Computed values

Within r²SCAN, NiCoN (P4/mmm) is found to have a magnetic moment of 0.00 μB/atom.
Li2PbO2 (I4/mmm) was studied in r²SCAN, where its density equals 7.54 g/cm³, its energy above competing phases equals 179 meV/atom and its cohesive energy equals 3.82 eV/atom.